Calculated properties

r²SCAN gives MgTi2MnIr2Al2 [P-4m2] a logarithmic derivative of the magnetic moment with respect to volume of 0.70 and a bulk modulus under hydrostatic loading of 163 GPa. r²SCAN predicts that Ca2IrO4 [P-62m] has a logarithmic derivative of the magnetic moment with respect to volume of 0.19 and a bulk modulus under hydrostatic loading of 141 GPa. r²SCAN predicts that Sc4ZnIn3 intermetallic [P4/mmm] has a logarithmic derivative of the magnetic moment with respect to volume of 0.63 and a bulk modulus under hydrostatic loading of 74.4 GPa. r²SCAN predicts that the lanthanum nickel aluminum silicide La3NiAl3Si2 [P-62m] has a logarithmic derivative of the magnetic moment with respect to volume of 9.61 and a bulk modulus under hydrostatic loading of 74.3 GPa. r²SCAN gives CrFe2Ir [I-4m2] a logarithmic derivative of the magnetic moment with respect to volume of 1.05 and a bulk modulus under hydrostatic loading of 177 GPa. r2SCAN+U gives A-site-ordered perovskite BaLaCo2O6 [P4/mmm] a logarithmic derivative of the magnetic moment with respect to volume of 0.18 and a bulk modulus under hydrostatic loading of 169 GPa. r²SCAN predicts that LaMnIn5 intermetallic [P4/mmm] has a logarithmic derivative of the magnetic moment with respect to volume of 0.60 and a bulk modulus under hydrostatic loading of 54.2 GPa. r²SCAN gives Sc6RhIn2 intermetallic [P-62m] a logarithmic derivative of the magnetic moment with respect to volume of -0.21 and a bulk modulus under hydrostatic loading of 73.3 GPa. r²SCAN gives WFe4Al [F-43m] a logarithmic derivative of the magnetic moment with respect to volume of 1.49 and a bulk modulus under hydrostatic loading of 172 GPa. r²SCAN predicts that ordered TiFeRhIn0.5Al0.5 [P-4m2] has a logarithmic derivative of the magnetic moment with respect to volume of 1.22 and a bulk modulus under hydrostatic loading of 159 GPa. r²SCAN predicts that Mn6Co5Ge [Cmmm] has a logarithmic derivative of the magnetic moment with respect to volume of 1.07 and a bulk modulus under hydrostatic loading of 108 GPa. r²SCAN predicts that Sc2IrAl3 intermetallic [P63/mmc] has a logarithmic derivative of the magnetic moment with respect to volume of 1.07 and a bulk modulus under hydrostatic loading of 129 GPa. r2SCAN+U gives SnMo(PO4)2 [C2/m] a logarithmic derivative of the magnetic moment with respect to volume of 0.04 and a bulk modulus under hydrostatic loading of 58.4 GPa. r²SCAN gives Hf3MnCo8 intermetallic [R3m] a logarithmic derivative of the magnetic moment with respect to volume of 1.09 and a bulk modulus under hydrostatic loading of 179 GPa. r²SCAN predicts that WCoNi4 intermetallic [C2/m] has a logarithmic derivative of the magnetic moment with respect to volume of 0.84 and a bulk modulus under hydrostatic loading of 246 GPa. r²SCAN gives Sc12Co6Pd intermetallic [Im-3] a logarithmic derivative of the magnetic moment with respect to volume of 5.30 and a bulk modulus under hydrostatic loading of 75.4 GPa.